formula, case, theory, r_min(Nb–Rh) measured from the solute [Å], r_min(Nb–Al) measured from the solute [Å], μ_Hirshfeld(Nb solute) [Bohr magnetons], V_Voronoi of the Nb solute [Å³]
Nb-for-Al substitution at the Σ5 (310)[001] symmetric tilt grain boundary in RhAl of CsCl type, "most stable solute configuration, Γ = 1/0.84 atoms/nm²", r2SCAN meta-GGA, 2.68, 3.01, 0.00, 16.0